{"formula": "monoclinic ZrO2", "sg": "P21/c", "case": "Cl on O's site next to Sc on Zr's site, charge +1, spin 1/2, on the O site with 3 Zr at a mean 2.09 Å, about C1 symmetry, nucleus: O with 4 Zr at 2.16 to 2.27 Å, 2.82 Å from the atom with the most spin", "xc": "r2SCAN on HSE06 geometries", "remark": "this charge is never the stable one", "¹⁷O quadrupole coupling constant [MHz]": -0.89, "Voronoi spin population of the atom [electrons]": 0.024}